DFT results

HSE06 hybrid DFT run on θ-aluminium oxide (C2/m) finished: calculated band-gap energy = 6.57 eV; vs experiment: band gap 7.4 eV (θ)
G₀W₀@r2SCAN run on rhombohedral magnesium hafnate (R3c) finished: offset of the lowest direct bandgap above the fundamental bandgap in one-shot GW before excitonic corrections = 0.02 eV